Simulation summary

compound  system  functional  remark  binding constant expressed as log10 K at 25 °C
aqueous complexation of [Zn(H₂O)₆]²⁺ by C₆H₆NO₆³⁻ yielding [Zn(C₆H₆NO₆)(H₂O)₂]⁻ plus 4 H₂O  ligand, in any protonation state: nitrilotriacetate  r²SCAN-D4/SMD//B3LYP-D4 with 12 explicit outer waters  the same calculation in ωB97M-V/SMD missed its lab check; the method's mean absolute error on like measurements is 2.9 log units  17.4